Calculated properties

β-Si3N4 (space group P63/m), Ag-on-Si substitution (Ag(Si)), spin magnetic moments of 3 and 2 μB in charge states 0 and -1, respectively by DD-r2SCAN + one-dimensional multiphonon theory with HSE06 coupling (remark: from an extrapolated curve; other routes probably dominate; such values missed their lab check badly, and real capture can be far faster) => hole capture cross-section σ_p at room temperature via direct multiphonon emission, defect charge q = -1 before capture 1.5e-16 cm²
GaN, Sb-on-N substitution (Sb(N)), spin magnetic moments of 1 and 2 μB in charge states +3 and +2, respectively by DD-r2SCAN + one-dimensional multiphonon theory with HSE06 coupling (remark: the spin is unsure; one vibration describes it poorly; other routes probably dominate; such values missed their lab check badly, and real capture can be far faster) => direct nonradiative multiphonon electron capture cross section at room temperature, initial charge state +3 2.3e-19 cm²
AlN, N on the Al site (N(Al)), spin magnetic moments of 1 and 0 μB in charge states +1 and 0, respectively by r2SCAN + one-dimensional multiphonon theory with HSE06 coupling (remark: the carrier changes its orbital on the way; one vibration describes it poorly; from an extrapolated curve; such values missed their lab check badly, and real capture can be far faster) => hole capture cross-section σ_p at room temperature via direct multiphonon emission, defect charge q = 0 before capture 2.6e-14 cm²
hexagonal La2O3 (space group P-3m1), Zr-on-La substitution (Zr(La)), spin state with total moment 0 μB for defect charge +1 and 1 μB for defect charge 0, metastable form of the defect at charge +1 by HSE06 + one-dimensional multiphonon theory (remark: from an extrapolated curve; near or past the s-wave limit, so it only shows fast capture; such values missed their lab check badly, and real capture can be far faster) => direct nonradiative multiphonon electron capture cross section at room temperature, initial charge state +1 3.3e-14 cm², direct nonradiative multiphonon electron capture cross section at T = 150 K, initial charge state +1 3e-14 cm², direct nonradiative multiphonon electron capture cross section at T = 450 K, initial charge state +1 3.4e-14 cm², direct multiphonon electron capture coefficient at room temperature for the defect in charge state +1 3.8e-07 cm³/s, local Arrhenius activation energy of the electron-capture cross-section σ_n at about 300 K, trap charge +1 before capture 0.00 eV
Si, As–vacancy pair (E center) (As(Si)–V(Si)), spin magnetic moments of 0 and 1 μB in charge states +1 and 0, respectively by HSE06 + one-dimensional multiphonon theory (remark: such values missed their lab check badly, and real capture can be far faster) => hole capture cross-section σ_p at room temperature via direct multiphonon emission, defect charge q = 0 before capture 2.8e-14 cm², hole capture cross-section σ_p at 150 K via direct multiphonon emission, defect charge q = 0 before capture 3.6e-14 cm², hole capture cross-section σ_p at 450 K via direct multiphonon emission, defect charge q = 0 before capture 2.2e-14 cm², hole trapping coefficient at room temperature via direct multiphonon emission, trap charge state 0 prior to capture 4.3e-07 cm³/s, thermal activation energy of σ_p near 300 K, hole capture by the defect in charge state 0 -0.01 eV
4H-SiC, Mo-on-Si substitution (Mo(Si)), k configuration on the Si sublattice, M(q = +2) = 0 μ_B, M(q = +1) = 1 μ_B by r2SCAN + one-dimensional multiphonon theory with HSE06 coupling (remark: such values missed their lab check badly, and real capture can be far faster) => hole capture cross-section σ_p at room temperature via direct multiphonon emission, defect charge q = +1 before capture 4.3e-19 cm²
MgO, P-on-O substitution (P(O)), spin magnetic moments of 2 and 1 μB in charge states +1 and 0, respectively by HSE06 + one-dimensional multiphonon theory (remark: the carrier changes its orbital on the way; from an extrapolated curve; such values missed their lab check badly, and real capture can be far faster) => hole capture cross-section σ_p at room temperature via direct multiphonon emission, defect charge q = 0 before capture 6.5e-19 cm², hole capture cross-section σ_p at 150 K via direct multiphonon emission, defect charge q = 0 before capture 4.2e-19 cm², hole capture cross-section σ_p at 450 K via direct multiphonon emission, defect charge q = 0 before capture 1.4e-18 cm², hole trapping coefficient at room temperature via direct multiphonon emission, trap charge state 0 prior to capture 5.1e-12 cm³/s, thermal activation energy of σ_p near 300 K, hole capture by the defect in charge state 0 0.04 eV
Ge, C-H pair (C(Ge)–H(i)), spin state with total moment 1 μB for defect charge 0 and 0 μB for defect charge -1, metastable form of the defect at charge 0 by r2SCAN + one-dimensional multiphonon theory with HSE06 coupling (remark: it has rearranged away from the named sites; one charge would lose its carrier to a band; the carrier changes its orbital on the way; depends on the cell's size; from an extrapolated curve; near or past the s-wave limit, so it only shows fast capture; such values missed their lab check badly, and real capture can be far faster) => hole capture cross-section σ_p at room temperature via direct multiphonon emission, defect charge q = -1 before capture 1e-14 cm²
m-HfO2, Hf vacancy (V(Hf)), spin magnetic moments of 1 and 0 μB in charge states -3 and -4, respectively by HSE06 + one-dimensional multiphonon theory (remark: one charge is never the lowest (negative U); the carrier changes its orbital on the way; the host also self-traps holes; from an extrapolated curve; other routes probably dominate; such values missed their lab check badly, and real capture can be far faster) => hole capture cross-section σ_p at room temperature via direct multiphonon emission, defect charge q = -4 before capture 5.3e-15 cm², hole capture cross-section σ_p at 150 K via direct multiphonon emission, defect charge q = -4 before capture 6.6e-15 cm², hole capture cross-section σ_p at 450 K via direct multiphonon emission, defect charge q = -4 before capture 4.9e-15 cm², hole trapping coefficient at room temperature via direct multiphonon emission, trap charge state -4 prior to capture 3.5e-08 cm³/s, thermal activation energy of σ_p near 300 K, hole capture by the defect in charge state -4 0.00 eV
monoclinic InGaZnO4 (space group P2/m), P-on-O substitution (P(O)), ordered cations, at the O site with nearest neighbours 3 In + 1 Zn (d_avg = 2.12 Å), spin moment 1 μB in the +4 charge state and 0 μB in the +3 charge state by HSE06 + one-dimensional multiphonon theory (remark: it has rearranged away from the named sites; one charge is never the lowest (negative U); an unsure charge correction; one vibration describes it poorly; from an extrapolated curve; near or past the s-wave limit, so it only shows fast capture; such values missed their lab check badly, and real capture can be far faster) => direct nonradiative multiphonon electron capture cross section at room temperature, initial charge state +4 1.3e-11 cm², direct nonradiative multiphonon electron capture cross section at T = 150 K, initial charge state +4 2.7e-11 cm², direct nonradiative multiphonon electron capture cross section at T = 450 K, initial charge state +4 8.6e-12 cm², direct multiphonon electron capture coefficient at room temperature for the defect in charge state +4 0.00031 cm³/s, local Arrhenius activation energy of the electron-capture cross-section σ_n at about 300 K, trap charge +4 before capture -0.03 eV
alpha-quartz SiO2 (space group P3221), As on Si's site next to a vacancy of O, net spin 0 μB at charge +1 and 1 μB at charge 0, in a metastable form at charge 0 by HISS + one-dimensional multiphonon theory with HSE06 coupling (remark: one vibration describes it poorly; from an extrapolated curve; near or past the s-wave limit, so it only shows fast capture; such values missed their lab check badly, and real capture can be far faster) => direct nonradiative multiphonon electron capture cross section at room temperature, initial charge state +1 2.3e-14 cm²
ZnO, O vacancy (V(O)), spin magnetic moments of 1 and 0 μB in charge states +1 and 0, respectively by r2SCAN + one-dimensional multiphonon theory with HSE06 coupling (remark: one charge is never the lowest (negative U); near or past the s-wave limit, so it only shows fast capture; such values missed their lab check badly, and real capture can be far faster) => direct nonradiative multiphonon electron capture cross section at room temperature, initial charge state +1 2.6e-12 cm²